Within r²SCAN+rVV10, monoclinic BNH in No. 12 is found to have a calculated density of 1.60 g/cm^3 and a cohesion energy of 5.31 eV atom⁻¹.
Within DFT-HSE06, Be2ClF7 in Ama2 is found to have a calculated E$_g$ (direct) of 5.71 eV.
monoclinic MoO$_2$Cl$_2$ (molybdenum dichloride dioxide) in No. 9 was studied in DFT-HSE06, where its calculated band gap equals 3.27 eV.
orthorhombic MoCuBa$_2$O$_6$ in No. 36 was studied in r²SCAN+U, where its calculated band gap equals 1.83 eV.
Within DD-r²SCANH with spin-orbit coupling, hexagonal ordered W$_{0.75}$Mo$_{0.25}$Se$_2$ in No. 187 is found to have a calculated band gap of 1.26 eV.
rhombohedral GaSiSe in No. 166 was studied in r²SCAN+rVV10, where its ΔH$_f$ equals -0.44 eV atom⁻¹.
Within DFT-r2SCAN, the (100) cubic Sc$_{31}$N$_{32}$ surface in No. 221 is found to have an E$_{surf}$ of 1.31 J/m2.
Within DFT-r2SCAN, Bi2Te in P-3m1 is found to have a mean atomic volume of 34.0 Å^3/atom.
Within DFT-HSE06, tetragonal RuBa$_2$O$_5$ in No. 107 (temperature: 300) is found to have a c-axis lattice thermal conductivity at 300 K from the Boltzmann transport equation with HSE06 of 1.36 W/mK.
bazirite (barium zirconium silicate) was studied in DFT-r2SCAN, where its B$_0$ equals 109 GPa.
tetragonal Na$_3$Ge in No. 136 was studied in DFT-r2SCAN, where its calculated density equals 1.94 g/cm^3, its energy above the lowest-energy combination of other phases equals 40 meV atom⁻¹ and its density of states at the Fermi level equals 0.47 per eV per atom.
Ba3CaMg5Bi6 in Cm was studied in a photodiode's simulation (drift-diffusion, with HSE06's gap and carriers and r²SCAN's spectrum), where its photodetector bandwidth equals 21.02 GHz, its bandwidth-efficiency product (BEP) equals 20.12 GHz, its saturation photocurrent density equals 1682.1 A/cm² and its QE at 980 nm equals 96 %.
Measurements on CrO2 (P42/mnm) find a saturation moment per atom of 0.677 μB. Within r²SCAN+rVV10, orthorhombic CrO$_2$ (chromium dioxide) in No. 60 is found to have a net magnetization of 0.67 μB/atom.
Within DFT-PBEsol, tetragonal Ni$_2$CoFe in No. 131 is found to have an average current spin polarisation with electron–phonon scattering alone of 95 %, a largest phonon-limited transport spin polarisation along any direction of 95 %, an abs(mean current spin polarization), e–ph scattering only of 95 % and a smallest principal value of the phonon-limited resistivity tensor at 300 K of 2.06 μΩ-cm.
Experimentally, ZnGeAs2 (I-42d) has a formation enthalpy of -73.2 kJ/mol. Within r²SCANh, chalcopyrite zinc germanium arsenide is found to have a ΔH$_f$ of -0.24 eV atom⁻¹.
Within DFT-r2SCAN, trigonal TiPt$_2$O$_6$ in No. 162 is found to have a mean atomic volume of 10.5 Å^3/atom.
The (110) facet of monoclinic Hg$_2$WO$_4$ (mercurous tungstate) in No. 14 was studied in DFT-r2SCAN (remark: perhaps lowered by a distortion), where its E$_{surf}$ equals 0.28 J/m2.
Within DFT-r2SCAN, Ti7Cd3C4 in R-3m is found to have a ρ(300 K) for 8 nm × 8 nm wire from r2SCAN of 24.9 μΩ-cm.
Within DFT-r2SCAN, tetragonal CuLi$_2$H$_4$ in No. 139 is found to have a calculated density of 2.40 g/cm^3, a cohesion energy of 2.49 eV atom⁻¹ and a density of states at the Fermi level of 0.145 per eV per atom.
Within DFT-r2SCAN, Dy2Pd2Pb in P4/mbm is found to have a B$_0$ of 92 GPa.
Within r²SCAN+rVV10, the (11$\bar{1}$) monoclinic CdCs$_2$GeTe$_4$ surface in No. 15 (remark: perhaps lowered by a distortion) is found to have an E$_{surf}$ of 0.28 J/m2.
Within DFT-r2SCAN, zinc-blende beryllium polonide is found to have a B$_0$ of 51 GPa.
Within r²SCAN, from the optical spectrum, cubic AuCu$_4$Tb in No. 216 is found to have a free-carrier plasma energy of 3.44 eV.
cubic CdMg$_{23}$Sr$_6$ in No. 225 was studied in r²SCAN, at 300 K with vibrations, where its equilibrium volume at 300 K (r2SCAN + phonons) equals 28.63 Å^3/atom.
Within DFT-r2SCAN, the (110) surface of VO in Cmcm is found to have an E$_{surf}$ of 1.72 J/m2.
rhombohedral Ga$_{12}$Sc$_7$Y$_9$La$_3$SbO$_{48}$ in No. 146 was studied in DFT-r2SCAN, where its ΔH$_f$ equals -3.15 eV atom⁻¹.
TaNb5Sn2 in P-4m2 was studied in DFT-r2SCAN, where its calculated band gap equals 0.00 eV.
tetragonal BiTlLiNa in No. 129 was studied in DFT-r2SCAN, where its shear modulus G equals 17 GPa and its Young's modulus equals 43 GPa.
Within DFT-r2SCAN, In16O17 in Amm2 is found to have a shear modulus G of 34 GPa and a Young's modulus of 90 GPa.
Within DFT-r2SCAN, trigonal Ga$_8$ON$_7$ in No. 156 is found to have a ΔH$_f$ of -0.68 eV atom⁻¹.
tetragonal CoTaO4 in #113 was studied in DFT-r2SCAN, where its mean atomic volume equals 10.2 Å^3/atom.
Within r²SCAN+rVV10, Ba4Bi3HgO12 in R-3 is found to have a calculated density of 8.19 g/cm^3, an energy above the lowest-energy combination of other phases of 8 meV atom⁻¹, a cohesion energy of 4.52 eV atom⁻¹ and a density of states at the Fermi level of 0.05 per eV per atom.